DFT results

Crystal  Case  Functional  Length of the new Si-Cl bond in the product [Å]  Length of the new O-H bond in the product [Å]
Cl/Si(100)-(2×1) with Cl-Si-Si-Cl dimers  etch step (*O)(*Si)(*SiCl)SiCl + HCl(g) → (*Si)(*SiCl)SiCl2···*OH (HCl adding across the Si-O back bond; O inserted in one of its back bonds), 1.18 nm² cell  r²SCAN+rVV10  2.26  0.99